{"compound": "Σ3(111) grain boundary in molybdenum with two segregated boron atoms", "method": "VASP (PBEsol)", "excess energy per unit grain boundary area [J/m2]": -0.658, "embrittling potency ΔE_emb [eV per solute]": -0.527, "eGB [angstrom]": 0.582}